DFT results

Formula & Symmetry & Case & Method & Remark & Result \\
\hline
tantalum hemicarbide (Ta$_2$C) & No. 164 & bound O–vacancy pair, with the vacancy on the Ta site, & RPBE on rescaled r2SCAN geometries & not checked against measurements & log10 of the vacancies per host atom needed to trap half of the O (100 °C) -21.5; log10 of the vacancies per host atom needed to trap half of the O (400 °C) -12.3; log10 of the vacancies per host atom needed to trap half of the O (800 °C) -8.1 \\
bare NiO(100) & - & etch step CF3I(g) → CF3 (near the surface, with no covalent bond to it) + I (on 2 Ni) (CF3I breaking its C-I bond), 1.38 nm² cell & HSE06-D3(BJ)//r2SCAN+rVV10 & not checked against measurements; no Hubbard U; other bonds change too & energy of the same dissociation (from the separated reactants to its lowest product found, which may be bonded otherwise than in the equation) -1.80 eV \\
CH$_3$CH(CH$_3$)OH* → CH$_3$CH(CH$_3$)O* + H* on Mo(110) precovered with 10.7 F/nm² & - & surface cell area 1.12 nm² & harmonic transition-state theory on RPBE//rev-vdW-DF2 & the layer has a lower arrangement that the search missed; the barrier may be too high, as the path starts above the reactants' lowest state; may be too fast, as any rise to the separated fragments isn't counted & log10 of the forward rate constant in s⁻¹ (200 °C) 4.7; log10 of the forward rate constant in s⁻¹ (300 °C) 6.1; log10 of the forward rate constant in s⁻¹ (400 °C) 7.1 \\
amorphous SiO2 with 4.1 F per nm² & - & etch step (*O)SiF3 + FNO(g) → *ONO + SiF4(g) (FNO breaking the last Si-O back bond; once the site has reacted with 2 HF), at the Si that starts bonded to F at 1.56, F at 1.57, F at 1.57 and O at 1.60 Å, whose 1.60 Å bond breaks, 1.45 nm² cell & RPBE//r2SCAN+rVV10 & not checked against measurements; one patch of a glass that a learned potential made; one site of one small amorphous model; the surface is metastable, as it has a lower form & adsorption energy before reaction (negative if bound) -0.26 eV; reaction energy (from the separated reactants to the separated products) -0.18 eV; reaction energy (from the separated reactants to the separated products, at the best site found) -0.34 eV; reaction energy (from the separated reactants to the adsorbed products, before desorption) 0.69 eV \\
the reaction Ni(CH2CHCH2)2* → Ni(CH2CHCH2)(CH2CHCH)* + H* on Ni/Si-terminated NiSi(111) precovered with 2.6 H per nm² & - & 1.16 nm² cell & harmonic transition-state theory on RPBE//rev-vdW-DF2 & the layer rearranges into a higher form than its reference, and a lower one may exist; may be too fast, as any rise to the separated fragments isn't counted & log10 of the forward rate constant in s⁻¹ (200 °C) 3.3; log10 of the forward rate constant in s⁻¹ (300 °C) 4.9; log10 of the forward rate constant in s⁻¹ (400 °C) 6.0; log10 of the reaction probability per collision from the gas (300 °C, if the layer doesn't block it) -8.2 \\
amorphous In-Ga oxide (In:Ga = 1:5) & - & Ga atom (neighbours O at 1.82, 1.86, 1.88 and 1.97 Å; nearest metal Ga at 2.75 Å; 2.55 Å from the defect) at an O vacancy (charge +2; the missing O was bonded to 1 In and 2 Ga; nearest metals Ga at 2.4 Å, Ga at 2.6 Å, In at 2.6 Å, In at 3.0 Å and Ga at 3.1 Å) & r2SCAN ΔSCF & not checked against measurements; a learned potential made the glass; includes a lasting rearrangement of the glass; without the cell's charged background, about 0.2 eV higher per unit of positive charge & core-level Ga 2p binding-energy shift (relative to its element's mean in the defect-free film) 0.60 eV \\
H(ads) on tetragonal WSi$_2$(112) with Si termination and 14.5 O(ads) per nm² already present & - & surface cell area 1.24 nm² & rev-vdW-DF2 & the surface itself rearranges; the layer rearranges into a lower form than its reference; may include a further rebuilding of the surface & shortest bond from adsorbate H to surface W 1.75 Å \\
layered hexagonal (held flat) GaN with Li on 2.08% of the cation sites and Ti on 4.17% of the cation sites & - & stress-free, one quasi-random Ga45Ti2LiN48 cell & PBEsol & not checked against measurements & lattice constant a 3.313 Å; lattice constant c 4.696 Å \\
bixbyite In2O3 & Ia-3 & Rh on In's site, charge +2, spin 1, on the In site with 6 O at a mean 2.18 Å, about Ci symmetry, nucleus: In with 6 O at 2.10 to 2.27 Å, 3.87 Å from the atom with the most spin, mean of 2 alike & HSE06 & - & quadrupole coupling eQVzz/h of ¹¹⁵In -159 MHz; field-gradient asymmetry η 0.46; net spin on the atom (in its Voronoi cell) 0.000 electrons; net s spin on the atom (in its PAW sphere) -0.002 electrons; net p spin on the atom (in its PAW sphere) -0.001 electrons; net d spin on the atom (in its PAW sphere) 0.002 electrons \\
Al(N(CH3)2)3 adsorbed on Al/Sc-terminated Al3Sc(111) precovered with 2.0 (MeCp) per nm² & - & surface cell area 2.03 nm² & optB88-vdW//rev-vdW-DF2 & the same calculation in rev-vdW-DF2 missed its lab check on clean surfaces; the surface itself rearranges & adsorption energy (negative if bound) -1.74 eV; change in adsorption energy from the clean surface (positive if weaker) 0.40 eV \\
near-interfacial O_i defect in the SiO$_2$-on-4H-SiC(11$\bar{2}$0) structure & - & 0.0 Å deep in the amorphous SiO$_2$ measured from interface #1, number of Si bonds 3 for charge +2 e and 2 for charge -2 e & TASK & one site in one model; includes a wider rearrangement of the stack; the defect moves or rebonds away from this site; its depth differs with its charge; the same calculation in HSE06 missed its lab check & effective correlation energy U (charge +1) 0.10 eV; effective correlation energy U (charge 0) 1.57 eV \\
amorphous GaZnO_x (Ga/Zn = 2/1) & - & O atom (neighbours Ga at 1.86 Å (which has 4 O), Ga at 1.87 Å (4 O), Ga at 1.88 Å (4 O); 3.59 Å from the defect) at an O vacancy holding one H (charge +1; as H on metal; the missing O was bonded to 2 Ga and 1 Zn; nearest metals Zn at 1.7 Å, Ga at 1.8 Å, Ga at 3.1 Å, Ga at 3.3 Å and Ga at 3.3 Å) & LAK on r2SCAN geometries & such values missed their lab check; a learned potential made the glass & quadrupole coupling C_Q of ¹⁷O 5.27 MHz; field-gradient asymmetry η 0.17 \\
amorphous In-Zn oxide (In:Zn = 1:2) & - & Zn atom (bonded to 4 O; 2.11 Å from the defect) at an O vacancy (charge 0; the missing O was bonded to 2 In and 2 Zn; nearest metals Zn at 2.1 Å, Zn at 2.2 Å, In at 2.3 Å, In at 2.6 Å and Zn at 3.3 Å) & HSE06 on r2SCAN geometries & such values missed their lab check; a learned potential made the glass; the sign means little, as η is near 1 & quadrupole coupling C_Q of ⁶⁷Zn -24.8 MHz \\
otherwise H-terminated Si(001)-(2×1) & - & reaction Si(SiH3)4(g) → Si(SiH3)3* + SiH3* (dissociative adsorption) at neighbouring atoms of two dimers in one row (bare Si and bare Si), 2.36 nm² surface cell & rev-vdW-DF2//r2SCAN+rVV10 & not checked against measurements & adsorption energy before reaction (negative if bound) -0.68 eV; reaction energy (from the separated reactants to the product) -2.84 eV \\
prereaction complex for gas-phase formation of MoO(CH$_3$CH$_2$O)Cl$_3$ and HCl from MoOCl$_4$ and CH$_3$CH$_2$OH by protonolysis & - & calculated as a singlet & PW6B95-D3(BJ)//ωB97X-D3(BJ) & not checked against measurements & enthalpy at 298 K relative to the separated reactants -65.9 kJ/mol \\
As-terminated In$_{0.5}$Ga$_{0.5}$As(001) capped with Al$_2$O$_3$ & - & As atom (bonded to 1 Ga at 2.42 Å, 1 Al at 2.47 Å and 1 In at 2.66 Å; 5.5 Å from the defect's centre; 1.0 Å into the In0.5Ga0.5As from the interface) at a regular As-As bond with added 2 H (charge 0; 1.2 Å into the In0.5Ga0.5As from the interface) in a stack & HSE06 ΔSCF & atoms' shifts narrowly missed their lab check; one small model of the interface; the alloy is an ordered stand-in; atoms move off their sites & core-level As 3d binding-energy shift (relative to the same atom without the defect) 0.24 eV \\